DFT results

trigonal EuPdSbO6 (space group #163) was studied in r²SCAN, where its effective mass of electrons equals 19.00 m_0. Within r2SCAN+rVV10, Hg3ZnCl8 (space group R-3m) is found to have an effective mass of electrons of 0.40 m_0. Within r²SCAN, triclinic KCu(SO4)2 (space group #2) is found to have an effective mass of electrons of 12.00 m_0. Within r²SCAN, cubic BaSrHgSn (space group #216) is found to have an effective mass of electrons of 0.14 m_0. CsAlF4 (space group P-62m) was studied in r²SCAN, where its effective mass of electrons equals 0.58 m_0. Within r2SCAN+rVV10, C19H16N2O2S (space group P-1) is found to have an effective mass of electrons of 42.00 m_0. monoclinic Sr2InTaO6 (space group #14) was studied in r²SCAN, where its effective mass of electrons equals 0.80 m_0. triclinic lead oxalate (PbC2O4) (space group #2) was studied in r2SCAN+rVV10, where its effective mass of electrons equals 2.20 m_0. monoclinic SrCa2Br6 (space group #12) was studied in r2SCAN+rVV10, where its effective mass of electrons equals 0.81 m_0. monoclinic KLiN2H4S2O6 (space group #4) was studied in r²SCAN, where its effective mass of electrons equals 0.58 m_0. Within r2SCAN+rVV10, Cs3LaPu2Te6 (space group C2/m) is found to have an effective mass of electrons of 28.00 m_0. Within r2SCAN+rVV10, monoclinic ZrSnSe3 (space group #12) is found to have an effective mass of electrons of 0.57 m_0. Within r2SCAN+rVV10, monoclinic RbHgSbSe3 (space group #14) is found to have an effective mass of electrons of 0.32 m_0. orthorhombic BaYAuTe3 (space group #63) was studied in r2SCAN+rVV10, where its effective mass of electrons equals 0.72 m_0. Within r²SCAN, monoclinic sodium yttrium carbonate (NaY(CO3)2) (space group #15) is found to have an effective mass of electrons of 1.20 m_0. Within r²SCAN, Sr2LaRuO6 (space group P21/c) is found to have an effective mass of electrons of 1.30 m_0.